1. clean Si(100)-p(2×2) surface with asymmetric dimers, Si atom (in C3H9Si; bonded to 3 C, and to Si of the surface) of the adsorbed product of the step SiMe3(NMe2) → SiMe3* + NMe2*, surface coverage 0.85 nm⁻²: r2SCAN+rVV10 (remark: the product may have lower forms) shortest Si–C bond length 1.87 Å, length of the longest silicon–carbon bond 1.88 Å, d(Si–Si) to the surface 2.36 Å, height z (z = 0 at the top heavy atom of the adsorbate-free surface) 1.9 Å
2. GaN(10-10), with one NH2 on each top Ga and one H on each top N, Si atom (in C3H9Si; bonded to 3 C, and to N of the surface) of the adsorbed product of the step N-H* + SiMe3(NMe2) → N-SiMe3* + HNMe2, coverage 1.01 per nm²: r2SCAN+rVV10 (remark: the product may have lower forms) shortest Si–C bond length 1.87 Å, length of the longest silicon–carbon bond 1.89 Å, Si–N bond length to the surface 1.74 Å, height z (z = 0 at the top heavy atom of the adsorbate-free surface) 1.6 Å
3. clean AlN(10-10), Si atom (in C3H9Si; bonded to 3 C, and to N of the surface) of the adsorbed product of the step SiMe3(NMe2) → SiMe3* + NMe2*, surface coverage 1.08 nm⁻²: r2SCAN+rVV10 (remark: the product may have lower forms) shortest Si–C bond length 1.87 Å, length of the longest silicon–carbon bond 1.95 Å, Si–N bond length to the surface 1.77 Å, height z (z = 0 at the top heavy atom of the adsorbate-free surface) 1.9 Å
4. clean TiN(100), Si atom (in C3H9Si; bonded to 3 C, and to N of the surface) of reacted SiMe3Cl (split into C3H9Si (on N and Ti) and Cl (on Ti)), surface coverage 0.86 nm⁻²: r2SCAN+rVV10 (remark: other products may be lower) shortest Si–C bond length 1.87 Å, length of the longest silicon–carbon bond 1.89 Å, Si–N bond length to the surface 1.76 Å, height z (z = 0 at the top heavy atom of the adsorbate-free surface) 2.0 Å
5. bare anatase TiO2(101), Si atom (in C3H9Si; bonded to 3 C, and to O of the surface) of the adsorbed product of the step SiMe3(NMe2) → SiMe3* + NMe2*, coverage 0.86 per nm²: r2SCAN+rVV10 (remark: the product may have lower forms) shortest Si–C bond length 1.86 Å, length of the longest silicon–carbon bond 1.88 Å, Si–O bond length to the surface 1.68 Å, height z (z = 0 at the top heavy atom of the adsorbate-free surface) 1.7 Å